Computed values

compound & case & method & remark & base-10 logarithm of the forward rate per unoccupied site in s⁻¹, from the gas at 1 Torr, 25 °C & base-10 logarithm of the forward rate per unoccupied site in s⁻¹, from the gas at 1 Torr, 250 °C & base-10 logarithm of the forward rate per unoccupied site in s⁻¹, from the gas at 1 Torr, 600 °C & log10 of the kinetic constant in s⁻¹ for the adsorbed molecule passing over the barrier at 25 °C & log10 of the kinetic constant in s⁻¹ for the adsorbed molecule passing over the barrier at 250 °C & log10 of the kinetic constant in s⁻¹ for the adsorbed molecule passing over the barrier at 600 °C \\
\hline
F-covered amorphous SiO2 (4.1 F atoms/nm²) & etch step (*O)SiF3 + CF3(g) → *O• + SiF3(CF3)(g) (CF3• breaking the last Si-O back bond, from the Si side; once the site has reacted with 1 HF), initial first coordination shell of one Si: F at 1.56, 1.56, 1.57 Å and O at 1.60 Å, in-plane cell area 1.45 nm² & transition-state theory on HSE06-D3(BJ)//r²SCAN+rVV10 & this method missed its lab check on barriers; one patch of a glass that a learned potential made; one site of one small amorphous model; semilocal DFT tends to lower or remove radicals' barriers; the surface is metastable, as it has a lower form & -44.6 & -24.9 & -14.1 & -37.8 & -16.6 & -5.4 \\